Simulation summary

Calculations on CoFeF₆ (P1̄) with r²SCAN+U yield an atomic volume of 14.4 A^3/atom.

Calculations on AlO(NO3) (P-1) with r²SCAN+rVV10 yield a formation energy per atom of -1.45 eV per atom.